Ge(100)-(2×1), with one Cl on each dimer atom, after adsorbing 12.5 O per nm², 1.28 nm² cell; RPBE//r2SCAN+rVV10 (remark: a rebuilt layer, which a real surface needn't reach; r2SCAN+rVV10 missed its lab check on level shifts); ΔV_vac relative to the unmodified surface, referenced to the bulk-like potential in the slab interior -0.14 eV
initially bare amorphous HfO2, after adsorbing 15.1 HF per nm², 1.20 nm² cell; RPBE//r2SCAN+rVV10 (remark: a rebuilt layer, which a real surface needn't reach; one patch of a glass that a learned potential made); ΔV_vac relative to the unmodified surface, referenced to the bulk-like potential in the slab interior 0.13 eV
GaN(10-10) whose top Ga and N atoms carry one OH and one H respectively, after Br has displaced 1.0 OH per nm², 0.99 nm² cell; RPBE//r2SCAN+rVV10; ΔV_vac relative to the unmodified surface, referenced to the bulk-like potential in the slab interior 0.27 eV
fluorinated anatase TiO2(101), with 5.2 terminal F and 5.2 bridging F per nm², after replacing 5.2 O per nm² by 2 F each, 1.16 nm² cell; r2SCAN+rVV10 (remark: a rebuilt layer, which a real surface needn't reach); ΔV_vac relative to the unmodified surface, referenced to the bulk-like potential in the slab interior 0.02 eV
initially bare β-Si3N4(10-10), after adsorbing 13.6 H per nm², 1.32 nm² cell; RPBE//r2SCAN+rVV10 (remark: a rebuilt layer, which a real surface needn't reach); ΔV_vac relative to the unmodified surface, referenced to the bulk-like potential in the slab interior -1.58 eV
TiO2-terminated tetragonal SrTiO3 (001), originally clean, after adsorbing 14.9 HF per square nanometre, 1.21 nm² cell; r2SCAN+rVV10 (remark: a rebuilt layer, which a real surface needn't reach); ΔV_vac relative to the unmodified surface, referenced to the bulk-like potential in the slab interior 0.26 eV
H-saturated 4H-SiC(0001) (one H on each topmost Si) after 12.2 H/nm² of adsorption, 0.98 nm² cell; r2SCAN+rVV10 (remark: a rebuilt layer, which a real surface needn't reach; on the hexagonally stacked one of this polytype's two terraces; this method missed its lab check on level shifts); ΔV_vac relative to the unmodified surface, referenced to the bulk-like potential in the slab interior -0.57 eV
initially clean rutile GeO2(110) with 2.8 O atoms per nm² each replaced by 2 F atoms, 1.07 nm² cell; rev-vdW-DF2//r2SCAN+rVV10 (remark: sensitive to the slab's thickness); ΔV_vac relative to the unmodified surface, referenced to the bulk-like potential in the slab interior 0.71 eV
diamond(100)-(2×1), with one H on each dimer atom, after replacing 4.0 H per nm² by Cl, 1.01 nm² cell; r2SCAN+rVV10 (remark: this method missed its lab check on level shifts); ΔV_vac relative to the unmodified surface, referenced to the bulk-like potential in the slab interior 1.44 eV
AlN(10-10) whose top Al and N atoms carry one NH2 and one H respectively, after Br has displaced 6.5 NH2 per nm², 0.93 nm² cell; rev-vdW-DF2//r2SCAN+rVV10; ΔV_vac relative to the unmodified surface, referenced to the bulk-like potential in the slab interior 2.21 eV
initially bare α-MoO3(010), after replacing 1.5 O per nm² by S, 1.29 nm² cell; RPBE//r2SCAN+rVV10 (remark: the slab may be too thin); ΔV_vac relative to the unmodified surface, referenced to the bulk-like potential in the slab interior -0.32 eV